DFT results

Calculations on an isolated slab with 5 metal-atom layers built from bulk ferroelectric Pca21 ZrO2 in the (101) orientation (c as the polar axis, unpassivated) with HSE06 on r2SCAN+rVV10 geometries (remark: not checked against measurements; it may have no barrier to the lower form; only metastable; the k-mesh can miss a band edge) yield an electron affinity from the bulk CBM at the positive polar surface of 0.92 eV and an electron affinity E_vac − EC (bulk EC, surface with negative bound polarization charge) of 2.44 eV.